{"formula": "Hf3Si3N8", "sg": "R-3m", "xc": "optB88-vdW", "mean atomic volume [Å3/atom]": 10.8}
{"formula": "CoAl3", "sg": "P6_3/mmc", "xc": "LDA", "mean atomic volume [Å3/atom]": 13.4}